Computed values

r2SCAN+rVV10//rev-vdW-DF2 predicts that the reaction cyclo[C(CHCH)CHCHCHCH]* + O* → cyclo[C(CHC)CHCHCHCH]* + OH* on Ni(111) (remark: the same calculation in rev-vdW-DF2 missed its lab check) has an activation barrier from reactants adsorbed at infinite separation of 1.31 eV.

r2SCAN predicts that a free-standing (111) slab, 0.69 nm thick, of Al (space group Fm3̄m) (3-monolayer film, J ∥ [101̄], 300 K) (remark: not checked against measurements) has a ballistic conductance per unit width for a Fermi level shift of -0.2 eV of 9.98 G₀/nm, a ballistic conductance per unit width for a Fermi level shift of -0.1 eV of 10.2 G₀/nm, a ballistic conductance per unit width for a Fermi level shift of +0.1 eV of 11.2 G₀/nm and a ballistic conductance per unit width for a Fermi level shift of +0.2 eV of 11.6 G₀/nm.

r2SCAN+rVV10 predicts that NbCl₅/W(110), clean surface (undissociated, 0.88 molecules/nm²) (remark: at best metastable, as a reacted form is lower in r2SCAN+rVV10) has a Bader charge on the adsorbate (net, positive for electron loss) of -1.54 e, a ΔΦ_ads of 0.54 eV and an absolute Hirshfeld spin moment of the adsorbate of 0.87 μB.

HSE06 predicts that the Si dangling bond with one Ge, one O and one Si neighbour near the interface of HfO₂/SiO₂ on (001)-oriented Si₀.₇₅Ge₀.₂₅ strained to Si (0.6 Å into the Si0.75Ge0.25 from interface 1, the upper (001) face of Si0.75Ge0.25 against SiO2, total charge +1, reaction: Si-H → bare Si + H in a nearby bond) (remark: one path at one site in one model; this method missed its lab check) has an energy of the transition state relative to the neutral passivated site alone and a hole at the valence edge of Si0.75Ge0.25 of 2.73 eV and an energy of the final state relative to the neutral passivated site alone and a hole at the valence edge of Si0.75Ge0.25 of 1.94 eV.

r2SCAN (VASP) gives C on Sb's site at the antiphase boundary on (110) in GaSb (space group F-43m) (charge -1) a Bader charge on C at the site closest to the fault plane of -1.2 e, a minimum C–Ga separation for the site nearest the fault plane of 2.073 Å, an off-center displacement of C at the site closest to the fault plane of 0.08 Å, a QTAIM charge of C at a site remote from the fault of -1.2 e, a minimum C–Ga distance far from the fault plane of 2.070 Å and a C off-site displacement (far from the fault plane) of 0.03 Å.

scalar-relativistic r2SCAN predicts that an isolated pair of neutral Ga and Sn atoms (lowest electronic state found, positive if the Sn end is positive) has a dipole moment μ at an interatomic distance of 2.2 Å of -0.05 D and a dipole moment μ at an interatomic distance of 2.4 Å of -0.32 D.

rev-vdW-DF2//r2SCAN+rVV10 gives tricarbonyl(1,3-cyclohexadiene)ruthenium adsorbed on a full inhibitor layer of butylphosphonic acid (bound by BuPO3H2 → PC4H10O3* + ½ H2; 5.6 per nm²) on pristine (100) surface of TiN (1.78 nm² periodic slab model) (remark: not checked against measurements; its electronic state is in doubt) a molecular ΔE_ads (negative for binding) of -0.32 eV.

scalar-relativistic r2SCAN predicts that an isolated pair of neutral Na and Fe atoms (lowest electronic state found, spin-unrestricted) has a net number of unpaired electrons at 0.15 Å of 1, a net number of unpaired electrons at 0.2 Å of 1, a net number of unpaired electrons at 0.25 Å of 1, a net number of unpaired electrons at 0.3 Å of 1, a net number of unpaired electrons at 0.35 Å of 1 and a net number of unpaired electrons at 0.4 Å of 1.